First-principles data

Compound & Symmetry & Case & Theory & Result \\
\hline
monoclinic AsTe$_3$ & P2/m, No. 10 & non-spin-polarized & r2SCAN+rVV10 & volume 32 Å³/atom \\
tetragonal EuHCl & P4/nmm, No. 129 & - & r²SCAN & formation energy -1.8 eV/atom \\